* hydroxylated α-cristobalite SiO$_2$(101) (single silanols, 4.9 OH/nm²), band of the Si-O stretch of OH bonded to Si (mixed with the motion of the slab's own bonds; the higher in wavenumber of 2 such; one mode per cell) at the reacting site after the step O-HfCl3* + H2O2 → O-HfCl2(OOH)* + HCl (earlier: HfCl4 binds at O-H and loses Cl as HCl), simulation cell of 1.6 nm²: HSE06-D3(BJ) (remark: the product may have lower forms) ⟨d⟩ of the stretching bonds 1.611 angstrom